the reaction Sc(Me-amd)Cp2* → Sc(Me-amd)(Cp)* + (Cp)* on Al/Sc-terminated Al3Sc(111) precovered with 10.3 Sc per nm² (2.03 nm² cell, Me-amd: N,N'-dimethylacetamidinate) was studied in RPBE//rev-vdW-DF2 (remark: the path may rise further; only an estimate, as no saddle converged), where its E$_{TS}$ − E(gas-phase reactant) equals -1.25 eV. The silver-aluminum pair (Ag$_\text{Zn}$–Al$_\text{Zn}$) in wurtzite zinc(II) oxide (P6$_{3}$mc, No. 186) (charge +1, spin 1/2, about C1 symmetry, nucleus: Zn with 4 O at 1.96 to 1.98 Å, 3.15 Å from the atom with the most spin) was studied in HSE, where its integrated spin magnetization in the atom's Voronoi volume equals 0.008 electrons, its s contribution to the site's PAW-sphere spin magnetisation equals -0.002 electrons and its atomic d spin population ρ$_{d}$ (PAW sphere) equals 0.009 electrons. three-reactant thermal ALD of molybdenum on the Mo(110) facet, with a Mo(CH$_{2}$CHCH$_{2}$)$_{4}$ dose, then an O$_{2}$ dose, then a CH$_{3}$OH dose (doses: 10 Pa for 2 s then 100 Pa for 10 s then 100 Pa for 10 s, with 5 s purges) was studied in a mean-field microkinetic model on r2SCAN+rVV10//rev-vdW-DF2 (worse than guessing on published processes) (remark: this model missed its lab check; the precursor already loosens a ligand as it lands; the model has no sink for the precursor's carbon, so any that stays limits growth; saturation is unsure, as dense layers rebuild the surface; no growth of Mo; that may be false, as this functional puts deposition too far uphill; not yet steady), where its net Mo loading per cycle at T = 300 °C equals 0.013 atoms/nm². Within ωB97X-D3(BJ), the product complex of the gas-phase ligand exchange Pt(MeCp)(CH3)3 + SiH(CH3)3 → PtH(MeCp)(CH3)2 + Si(CH3)4 (2S+1 = 1) is found to have a r(Si–C) for the bond made in the reaction of 1.88 Å and a Mayer bond order of the Si–C bond formed in the reaction of 1.11.